Simulation summary

Nb₅Si₂As [I4/mcm, No. 140] by r2SCAN meta-GGA → bulk modulus 201 GPa
GaAl [C2/m, No. 12] by r2SCAN meta-GGA → bulk modulus 74 GPa
BaGeS₂ [Pmc2₁, No. 26] by r²SCAN+rVV10 → bulk modulus 45 GPa
SrAu₂Si₂ [I4/mmm, No. 139] by r2SCAN meta-GGA → bulk modulus 81 GPa
ZnHfN₂ [I4̄2d, No. 122] by r2SCAN meta-GGA → bulk modulus 154 GPa
Ir₂AgSn₄ [R3̄m, No. 166] by r2SCAN meta-GGA → bulk modulus 100 GPa
ScHfGe4 [Amm2] by r2SCAN meta-GGA → bulk modulus 101 GPa
Li₂CaHfF₈ [I4̄, No. 82] by r2SCAN meta-GGA → bulk modulus 83 GPa
Sc₈CoAl₃ [P6₃mc, No. 186] by r2SCAN meta-GGA → bulk modulus 72 GPa
La₃Y₁₃O₂₄ [P1, No. 1] by r2SCAN meta-GGA → bulk modulus 141 GPa
Y10Ge3As3 [P-62m] by r2SCAN meta-GGA → bulk modulus 77 GPa
Tb₂CoGe₂ [C2/m, No. 12] by r2SCAN meta-GGA → bulk modulus 90 GPa
Ti2Ni3Cu3 [R32] by r2SCAN meta-GGA → bulk modulus 179 GPa
HfP2O7 [Pa-3] by r2SCAN meta-GGA → bulk modulus 141 GPa
Mg₅Se₄S [Immm, No. 71] by r2SCAN meta-GGA → bulk modulus 69 GPa
Bi₁₄Mo₅O₃₆ [C2, No. 5] by r2SCAN meta-GGA → bulk modulus 73 GPa